{"compound": "rhombohedral perovskite LaAlO₃", "system": "Nb-on-Al substitution", "method": "r²SCAN", "remark": "the spin is unsure", "local moment on the Nb atom (charge -1, in its PAW sphere) [μB]": 1.70}